DFT results

compound, space group, method, result
hexagonal Ca3Mg5Ag, #189, r²SCAN, wavelength at the reflectance minimum 630 nm; R_min at the reflectivity dip 73 %
monoclinic RaBe2H6, #15, r²SCAN, cell volume per atom 11.1 Å^3/atom
monoclinic FrSc(CO3)2, #15, r2SCAN shifted to the HSE06 gap, photon energy at which the direct absorption coefficient reaches 1 μm⁻¹ 5.93 eV; calculated E_onset − Eg 0.56 eV; photon energy at which the direct absorption coefficient reaches 10 μm⁻¹ 6.57 eV; direct absorption coefficient at 589 nm 0.00 per μm; η_max of an ideal 0.5 μm thick solar cell (direct transitions only) 0.0 %
CsNaNbOF5, Pbcn, r²SCAN, E above hull 0.0 meV atom⁻¹; atomization energy per atom 4.96 eV/atom; density 3.86 g/cc
AuF, Pnma, r2SCAN+rVV10, optical reflectivity R at 450 nm 33 %; optical reflectivity R at 550 nm 35 %; optical reflectivity R at 633 nm 37 %; optical reflectivity R at 650 nm 37 %
Mn31Si12, P321, r²SCAN, NN Mn–Si separation 2.35 angstrom; NN Mn–Mn separation 2.49 angstrom
monoclinic Pu(SO4)(TeO3), #14, r2SCAN+rVV10, onset of opposite-spin states below the top of the valence band 0.61 eV; width of the fully spin-polarized energy window above the CBM 0.97 eV
orthorhombic SrAg, #62, r²SCAN, light transmittance τv of a 10 nm layer 45 %; hyperbolic window width 0.00 eV; average imaginary part of the interband relative permittivity (800–2500 nm) 33
cubic UPu3P4, #221, r²SCAN, calculated Eg (with SOC) 0.00 eV
rhombohedral BaCaMg2Au4, #166, r²SCAN, average QTAIM charge of Ba 1.29 e; average QTAIM charge of Ca 1.43 e; average QTAIM charge of Mg 1.51 e; average QTAIM charge of Au -1.44 e
MnPt3, I4/mmm, r²SCAN, Mn 3d projected DOS at the Fermi level (states/eV per Mn atom) 0.35; Pt 5d projected DOS at the Fermi level (states/eV per Pt atom) 1.15
rutile CrO2, #136, r2SCAN+U, modulus of the oxygen nuclear quadrupole coupling e²Qq/h 1.34 MHz; highest-frequency O NQR line 0.397 MHz
orthorhombic Y2CoCu, #38, r²SCAN, DOS at the Fermi level 0.70 per eV per atom
Li2LaYTe4, P2/m, r2SCAN+rVV10, electron DOS mass mde 0.73 m_e; effective conduction band density of states (300 K) 1.6e+19 cm⁻³; CB1–CB2 separation 0.05 eV; effective mass of a hole (m*h) 0.64 m_e; hole DOS effective mass 1.5 m_e; valence band effective density of states Nv at room temperature 4.6e+19 cm⁻³
NaV2Br6, C2/m, r2SCAN+U+rVV10, NN V–Br separation 2.58 angstrom; NN Na–Br separation 2.92 angstrom
orthorhombic CuBrCl, #36, r2SCAN+rVV10, cell volume per atom 23.2 Å^3/atom